First-principles data

With PBE+D3(BJ), we obtain for a sheet of WMoS4 [C2/m] (2 layers) a VBM depth below vacuum of 5.34 eV.